We ran r2SCAN+D3(BJ) on HfSnPtSe6 (R3, no. 146) and found that its calculated energy gap is 0.95 eV. We ran r2SCAN+rVV10 on substitutional tin on the vanadium site in MgV2O4 (I41/amd, no. 141) (substituted fraction x = 1/8) (remark: not the ground state) and found that its density of states N(E) averaged over approximately EF ± 0.4 eV is 0.311 states/eV per atom, its spin polarization near EF is 99.92 %, its cell spin magnetic moment is 15 μ_B and its largest local spin magnetic moment μ_spin is 1.842 μ_B. We ran DFT (PBEsol) on the (11-20) surface plane of InScO3 (R3m, no. 160) (film thickness 3.4 Å) and found that its VBM depth below vacuum is 5.74 eV. We ran PET-OMAD-S (machine-learned potential) on substitutional tungsten on the molybdenum site (8-fold site) in Nb4Mo3Ru7 (P2/m, no. 10) (substituted fraction x = 1/6) and found that its substitutional energy is -0.13 eV. We ran HISS on substitutional cadmium on the zinc site in Ba2ZnO2Cl2 (C2/m, no. 12) (substituted fraction x = 1/6) and found that its calculated largest energy gap near the Fermi level is 6.173 eV and its calculated HOMO-LUMO gap is 6.173 eV. When a neutral bismuth-on-sulfur antisite defect in RhBiS2 (R-3m, no. 166) (28-atom host supercell, chemical potentials taken from the elemental phases) is calculated with DFT (PBEsol) (remark: doubtful), the defect formation energy is 2.06 eV. When AgF2 (Immm) is calculated with SCAN+rVV10, the density of states N(E) averaged over approximately EF ± 0.4 eV is 0.547 states/eV per atom. When a neutral vacant platinum site in Pt2Pd8Sn (P-1, no. 2) (supercell of 33 atoms) is calculated with r2SCAN meta-GGA, the density of states N(E) averaged over approximately EF ± 0.4 eV is 1.112 states/eV per atom. When Pd2Si (P31m, no. 157) is calculated with optB88-vdW, the density of states N(E) averaged over approximately EF ± 0.4 eV is 0.229 states/eV per atom. We ran r2SCAN meta-GGA on a neutral Ga vacancy (site 5 of 5) in Ga5N2P3 (Cm) (30-atom cell, from the pure elements) and found that its defect formation energy is 3.34 eV. We ran WC on substitutional sulfur on the fluorine site (site 3 of 3) in BaSn2F5I (Pmma, no. 51) (substituted fraction x = 1/20) (remark: doubtful: the moment doesn't fit the electron count, so bands are partly filled on this k-mesh) and found that its cell spin magnetic moment is 0.660 μ_B and its largest local spin magnetic moment μ_spin is 0.124 μ_B. When a neutral ruthenium-on-manganese antisite defect in MnRu2As (Fm-3m, no. 225) (supercell of 32 atoms) is calculated with PBEsol+DMFT, the largest screened d-shell local moment in the paramagnetic phase is 3.572 μ_B and the largest instantaneous d-shell magnetic moment is 3.727 μ_B.